Crystal  Symmetry  System  Theory  EA [eV]  lab value
tetragonal disodium acetylide(1 1 0) surface  I4₁/acd  9.6 Å slab  HSE06@PBE  1.3  -
cubic hafnium oxysulfide(0 0 1) surface  P2₁3  11.3 Å slab  PBEsol  2.9  -
hexagonal indium(II) telluride  P6₃/mmc  ultrathin sheet, 1-layer slab  HSE06@PBE  3.6  -
monoclinic Li₃GaAl₂O₆(1 0 0) surface  C2/m  4.3 Å slab  LDA  2.6  -
chalcopyrite copper indium disulfide(1 1 0) surface  -  5.8 Å slab  PBEsol  4.3  CuInS2 (chalcopyrite, I-42d): electron affinity = 4.04 eV
zinc blende mercury(II) selenide(1 1 0) surface  -  8.8 Å slab  HSE06  4.5  -
rhombohedral PbCdS₂(101̄0) surface  R3̄m  4.6 Å slab  PBE0@PBE  3.2  -
zinc blende indium monoantimonide(1 1 0) surface  -  4.7 Å slab  BLYP  3.6  electron affinity = 4.59 eV (single crystal, (110) face, photoelectric threshold minus gap)